First-principles data

* hexagonal Ir₂GaPb intermetallic in P6̄m2, hexagonal: PBE mass per unit volume 14.29 g/cm^3, average nearest-neighbor distance 2.639 Å, cell length a 3.929 Å, unit cell dimension c 5.748 Å, Pb-site bond length averaged over the 6 nearest neighbours 2.764 Å
* NbVReWS8 in Pmm2: r2SCAN+D3(BJ) mass per unit volume 5.995 g/cm^3, average nearest-neighbor distance 2.380 Å, cell length a 3.232 Å, b lattice parameter 11.94 Å, unit cell dimension c 5.532 Å, V-site bond length averaged over the 6 nearest neighbours 2.361 Å
* monoclinic Co₃Al₄ intermetallic in C2/m, monoclinic: PBEsol mass per unit volume 4.908 g/cm^3, average nearest-neighbor distance 2.375 Å, cell length a 11.07 Å, b lattice parameter 3.865 Å, unit cell dimension c 4.783 Å, ∠(a, c) of the conventional cell 109.7 degrees
* orthorhombic indium aluminum arsenide In₂AlAs₃ in Imm2, orthorhombic: r2SCAN mass per unit volume 5.043 g/cm^3, average nearest-neighbor distance 2.517 Å, cell length a 4.211 Å, b lattice parameter 12.63 Å, unit cell dimension c 5.959 Å, As-site bond length averaged over the 4 nearest neighbours 2.582 Å
* LuBiAl2O6 in P4/mmm: PBE mass per unit volume 8.530 g/cm^3, average nearest-neighbor distance 2.016 Å, cell length a 5.283 Å, unit cell dimension c 3.724 Å, Bi-site bond length averaged over the 12 nearest neighbours 2.664 Å
* monoclinic Fe₃Pd₅ intermetallic in Pm, monoclinic: PBEsol mass per unit volume 10.67 g/cm^3, average nearest-neighbor distance 2.573 Å, cell length a 4.641 Å, b lattice parameter 2.705 Å, unit cell dimension c 8.848 Å, ∠(a, c) of the conventional cell 101.5 degrees
* monoclinic zirconium niobium silicide ZrNbSi₄ in C2/m, monoclinic: r2SCAN mass per unit volume 5.192 g/cm^3, average nearest-neighbor distance 2.530 Å, cell length a 14.50 Å, b lattice parameter 3.615 Å, unit cell dimension c 7.237 Å, ∠(a, c) of the conventional cell 90.08 degrees
* cubic HfMn intermetallic in Pm3̄m, cubic: PBEsol mass per unit volume 12.59 g/cm^3, average nearest-neighbor distance 2.714 Å, cell length a 3.134 Å, Mn-site bond length averaged over the 8 nearest neighbours 2.714 Å
* CaF2-type CoSi₂: PBE mass per unit volume 4.965 g/cm^3, average nearest-neighbor distance 2.321 Å, cell length a 5.360 Å, Co-site bond length averaged over the 8 nearest neighbours 2.321 Å; vs experimental value: density = 4.9 g/cm³ (cubic, 298 K), a = 5.36 Å (fluorite, 298 K)
* orthorhombic Pd₅AuSn₂ intermetallic in Amm2, orthorhombic: PBEsol mass per unit volume 12.49 g/cm^3, average nearest-neighbor distance 2.783 Å, cell length a 4.627 Å, b lattice parameter 5.729 Å, unit cell dimension c 9.698 Å, Pd-site bond length averaged over the 12 nearest neighbours 2.833 Å
* orthorhombic AlBP₂ in Pmma, orthorhombic: rev-vdW-DF2 mass per unit volume 2.150 g/cm^3, average nearest-neighbor distance 1.970 Å, cell length a 6.956 Å, b lattice parameter 3.477 Å, unit cell dimension c 6.369 Å, mean first-shell distance ⟨R⟩ for the P site 1.913 Å
* cubic double perovskite Sr₂ZnMoO₆, -2% biaxial strain in the (110) plane: PBE mass per unit volume 5.705 g/cm^3, average nearest-neighbor distance 2.097 Å, d_min(O–first shell) 1.905 Å, distance from O to its farthest first-shell neighbor 2.085 Å, ε_⊥ (normal to the (110) plane) 1.733 %